Calculated properties

Compound & System & Functional & Remark & Stable charge state q for E$_{F}$ anywhere in the Si$_{0.75}$Ge$_{0.25}$ band gap [e] \\
\hline
O_i near the SiO$_{2}$/Si-strained Si$_{0.75}$Ge$_{0.25}$(001) interface & d = 0.8 Å from interface 2 into Si$_{0.75}$Ge$_{0.25}$, q = 0: 2 Si neighbours, q = -2: 2 Si neighbours & HSE06 hybrid DFT & one site in one model; shallow levels aren't counted & 0.00 \\